Calculated properties

monoclinic Cu2CdGeS3Se (010) surface (space group Cm), d_slab = 3.9 Å by HSE03 (remark: doubtful: it includes the strain energy of another functional's geometry) → surface energy σ 0.4 J/m²
hexagonal PdZn5 (10-10) surface (space group P-62m), d_slab = 16.3 Å by r2SCAN meta-GGA → surface energy σ 1.0 J/m²
tetragonal SrPtCuAs2 (100) surface (space group P4/nmm), d_slab = 4.3 Å by r2SCAN meta-GGA → surface energy σ 0.7 J/m²
monoclinic Cs5H4Br (010) surface (space group C2/m), d_slab = 9.1 Å by r2SCAN meta-GGA → surface energy σ 0.2 J/m²